Q: What does r2SCAN molecular dynamics give for the recoil ejection of MoO from the surface of monolayer of MoS2, then modified (S replaced by O: 2.9 per nm²) (kick along the outward normal to the group MoO as a whole with ligands that it shared with its neighbours, which has 4 Mo-S, 1 Mo-O and 2 O-Mo bonds to the surface and whose Mo lies 1.66 Å below the highest atom, 1.40 nm² cell at 0 K, one trajectory after a recoil of 19.29 eV)?
A: The outward z-displacement of MoO at time 9.31 fs is 0.520 Å, the outward z-displacement of MoO at time 20.25 fs is 1.03 Å, the outward z-displacement of MoO at time 32.72 fs is 1.51 Å, the outward z-displacement of MoO at time 46.12 fs is 2.01 Å, the outward z-displacement of MoO at time 60.26 fs is 2.52 Å and the outward z-displacement of MoO at time 75.11 fs is 3.00 Å.